{"formula": "cubic PaIrSn", "sg": "F-43m, #216", "xc": "r²SCAN shifted to the HSE06 gap", "long-wavelength refractive index": 4.89, "optical dielectric constant": 23.9, "refractive index n (λ = 589 nm)": 3.46, "E_onset (direct absorption, α = 1/μm) [eV]": 1.07, "theoretical onset energy in excess of the band gap Eg [eV]": 0.19, "E_onset (direct absorption, α = 10/μm) [eV]": 1.12}
{"formula": "monoclinic AuSBr", "sg": "P21/c, #14", "xc": "r²SCAN+rVV10 shifted to the HSE06 gap", "long-wavelength refractive index": 3.02, "optical dielectric constant": 9.14, "refractive index n (λ = 589 nm)": 4.25, "optical birefringence (λ → ∞)": 0.751, "birefringence value (Δn) at λ = 589 nm": 1.579, "E_onset (direct absorption, α = 1/μm) [eV]": 1.97}
{"formula": "monoclinic Tl2ScPuSe4", "sg": "P2/m, #10", "xc": "r²SCAN+rVV10 shifted to the HSE06 gap", "long-wavelength refractive index": 2.80, "optical dielectric constant": 7.83, "refractive index n (λ = 589 nm)": 2.88, "optical birefringence (λ → ∞)": 0.027, "birefringence value (Δn) at λ = 589 nm": 0.681, "E_onset (direct absorption, α = 1/μm) [eV]": 1.98}
{"formula": "triclinic C22H24Cl2N2O4", "sg": "P-1, #2", "xc": "r²SCAN+rVV10 shifted to the HSE06 gap", "long-wavelength refractive index": 1.78, "optical dielectric constant": 3.16, "refractive index n (λ = 589 nm)": 1.85, "optical birefringence (λ → ∞)": 0.333, "birefringence value (Δn) at λ = 589 nm": 0.433, "E_onset (direct absorption, α = 1/μm) [eV]": 3.37}
{"formula": "hexagonal Ba5Ru2O9Br2", "sg": "P63/mmc, #194", "xc": "r²SCAN shifted to the HSE06 gap", "long-wavelength refractive index": 1.99, "optical dielectric constant": 3.96, "refractive index n (λ = 589 nm)": 2.08, "optical birefringence (λ → ∞)": 0.015, "birefringence value (Δn) at λ = 589 nm": 0.018, "V-number": 12}
{"formula": "orthorhombic YBO2Te", "sg": "Cmc21, #36", "xc": "r²SCAN shifted to the HSE06 gap", "long-wavelength refractive index": 2.18, "optical dielectric constant": 4.73, "refractive index n (λ = 589 nm)": 2.34, "optical birefringence (λ → ∞)": 0.369, "birefringence value (Δn) at λ = 589 nm": 0.546, "E_onset (direct absorption, α = 1/μm) [eV]": 2.82}
{"formula": "monoclinic Mg3FeSi2O8", "sg": "P21/c, #14", "xc": "r²SCAN+U shifted to the HSE06 gap", "long-wavelength refractive index": 1.69, "optical dielectric constant": 2.85, "refractive index n (λ = 589 nm)": 1.71, "optical birefringence (λ → ∞)": 0.033, "birefringence value (Δn) at λ = 589 nm": 0.035, "V-number": 61}
{"formula": "monoclinic Tl3Y2PuS6", "sg": "C2/m, #12", "xc": "r²SCAN+rVV10 shifted to the HSE06 gap", "long-wavelength refractive index": 2.48, "optical dielectric constant": 6.14, "refractive index n (λ = 589 nm)": 2.62, "optical birefringence (λ → ∞)": 0.023, "birefringence value (Δn) at λ = 589 nm": 0.019, "E_onset (direct absorption, α = 1/μm) [eV]": 2.65}
{"formula": "monoclinic InCrI6", "sg": "C2, #5", "xc": "r²SCAN+U+rVV10 shifted to the HSE06 gap", "long-wavelength refractive index": 2.38, "optical dielectric constant": 5.68, "refractive index n (λ = 589 nm)": 2.78, "optical birefringence (λ → ∞)": 0.082, "birefringence value (Δn) at λ = 589 nm": 0.139, "E_onset (direct absorption, α = 1/μm) [eV]": 2.20}
{"formula": "rhombohedral RbCrF6", "sg": "R-3, #148", "xc": "r²SCAN+U shifted to the HSE06 gap", "long-wavelength refractive index": 1.67, "optical dielectric constant": 2.79, "refractive index n (λ = 589 nm)": 1.72, "optical birefringence (λ → ∞)": 0.008, "birefringence value (Δn) at λ = 589 nm": 0.010, "V-number": 18}
{"formula": "RaVSe3", "sg": "Cmc21", "xc": "r²SCAN+rVV10 shifted to the HSE06 gap", "long-wavelength refractive index": 3.81, "optical dielectric constant": 14.5, "refractive index n (λ = 589 nm)": 2.96, "optical birefringence (λ → ∞)": 0.657, "birefringence value (Δn) at λ = 589 nm": 0.235, "E_onset (direct absorption, α = 1/μm) [eV]": 0.55}
{"formula": "orthorhombic RbPbScF6", "sg": "Imma, #74", "xc": "r²SCAN shifted to the HSE06 gap with spin–orbit coupling", "long-wavelength refractive index": 1.57, "optical dielectric constant": 2.48, "refractive index n (λ = 589 nm)": 1.59, "optical birefringence (λ → ∞)": 0.040, "birefringence value (Δn) at λ = 589 nm": 0.045, "V-number": 41}
{"formula": "C8H12BGaIN4S2", "sg": "C2/m", "xc": "r²SCAN+rVV10 shifted to the HSE06 gap", "long-wavelength refractive index": 1.90, "optical dielectric constant": 3.60, "refractive index n (λ = 589 nm)": 1.96, "optical birefringence (λ → ∞)": 0.268, "birefringence value (Δn) at λ = 589 nm": 0.299, "V-number": 18}
{"formula": "orthorhombic Mg3CrN4", "sg": "Pmn21, #31", "xc": "r²SCAN shifted to the HSE06 gap", "long-wavelength refractive index": 2.42, "optical dielectric constant": 5.85, "refractive index n (λ = 589 nm)": 2.61, "optical birefringence (λ → ∞)": 0.018, "birefringence value (Δn) at λ = 589 nm": 0.030, "V-number": 8.1}
{"formula": "monoclinic Ag5InF8", "sg": "C2/m, #12", "xc": "r²SCAN shifted to the HSE06 gap", "long-wavelength refractive index": 1.70, "optical dielectric constant": 2.91, "refractive index n (λ = 589 nm)": 1.75, "optical birefringence (λ → ∞)": 0.031, "birefringence value (Δn) at λ = 589 nm": 0.041, "E_onset (direct absorption, α = 1/μm) [eV]": 2.74}
{"formula": "rhombohedral SnTa3(PO4)6", "sg": "R3, #146", "xc": "r²SCAN shifted to the HSE06 gap", "long-wavelength refractive index": 2.13, "optical dielectric constant": 4.56, "refractive index n (λ = 589 nm)": 1.57, "optical birefringence (λ → ∞)": 0.311, "birefringence value (Δn) at λ = 589 nm": 0.251, "E_onset (direct absorption, α = 1/μm) [eV]": 0.87}